First-principles data

HSE06 predicts that K$_3$Bi$_3$TeS$_2$Se$_3$ (space group Cm) (remark: doubtful: it includes the strain energy of another functional's geometry) has a mixing energy relative to KBiSSe and KBiTeSe in the R3m structure of 16.01 meV per atom.